Ba2TeH2 (I4/mmm), (100) surface, 13.0 Å film by HISS+SOC => valence band maximum below the vacuum level 2.8 eV
RbBS2, (11-20) surface slab, ~8 Å thick by TASK => valence band maximum below the vacuum level 4.1 eV
strontium trisulfide (Aea2, #41), (100) surface plane, 13.5 Å thick film by DFT-LDA => valence band maximum below the vacuum level 4.6 eV
gallium orthoniobate (I41md, #109), (110) surface plane, 9.3 Å thick film by DFT (PBEsol) => valence band maximum below the vacuum level 7.9 eV
potassium hexafluoroiridate(V) (R-3m, #166), (11-20) surface plane, 11.4 Å thick film by HSE06 hybrid DFT => valence band maximum below the vacuum level 8.5 eV
EuSnF7 (P21, #4), (100) surface plane, 11.8 Å thick film by HSE06 hybrid DFT => valence band maximum below the vacuum level 10.8 eV
zirconium(IV) fluoride, neutral F vacancy defect in a sheet, 40-site supercell by r2SCAN meta-GGA => valence band maximum below the vacuum level 3.8 eV
CsCuSe (Cmcm, #63), (100) surface plane, 10.9 Å thick film by HSE06 hybrid DFT => valence band maximum below the vacuum level 3.0 eV
B3P2As (P3m1, #156), (11-20) surface plane, 8.1 Å thick film by r2SCAN meta-GGA => valence band maximum below the vacuum level 5.7 eV
In2Ga3N3As2 (Cm, #8), (010) surface plane, 5.4 Å thick film by HSE06 hybrid DFT => valence band maximum below the vacuum level 5.6 eV
In2GaAsSb2 (I-4m2, #119), (100) surface plane, 6.6 Å thick film by DFT (PBEsol) => valence band maximum below the vacuum level 4.5 eV
ordered RbCl0.2I0.8 (Immm, #71), (100) surface plane, 10.0 Å thick film by WC => valence band maximum below the vacuum level 5.0 eV
HgTeCl, free-standing 2D crystal by HSE06 hybrid DFT => valence band maximum below the vacuum level 5.8 eV
YHBrI (P63mc), sheet, 2 layers by r2SCAN+rVV10 (remark: doubtful) => valence band maximum below the vacuum level 6.2 eV
ordered Ba0.5Ca0.5O (Pnma, #62), (010) surface plane, 3.7 Å thick film by r2SCAN+rVV10 => valence band maximum below the vacuum level 2.4 eV
BeAg2SnS4 (I-4, #82), (100) surface plane, 14.1 Å thick film by r2SCAN+D3(BJ) => valence band maximum below the vacuum level 5.6 eV